Calculated properties

At the PET-OMat-S+D3(BJ) (machine-learned potential) level, Cs2Li4Br5Cl in I-42m shows a lowest zone-center optical phonon frequency (negative if imaginary) of 49.66 cm^-1. At the MACE-MPA-0 (machine-learned potential) level, CaScGe2 in Amm2 shows a lowest zone-center optical phonon frequency (negative if imaginary) of 81.59 cm^-1.